First-principles data

amorphous InGaZnO4, Ga atom (neighbours O at 1.87, 1.88 and 1.90 Å; H at 1.73 Å; nearest metal Ga at 2.91 Å; 1.66 Å from the defect) at an O vacancy holding one H (charge 0; as H on metal; the missing O was bonded to 2 Ga and 1 Zn; nearest metals Ga at 1.7 Å, Ga at 1.8 Å, Zn at 2.0 Å, Zn at 3.8 Å and In at 3.8 Å) by HSE06 on r2SCAN geometries (remark: a learned potential made the glass; it may ionize in a larger cell; this form is never the stable one in HSE06) => s-orbital spin population in the atom's PAW sphere 0.007 electrons, p spin population ρp inside the atom's PAW sphere 0.025 electrons, d-projected spin population within the atomic PAW sphere 0.018 electrons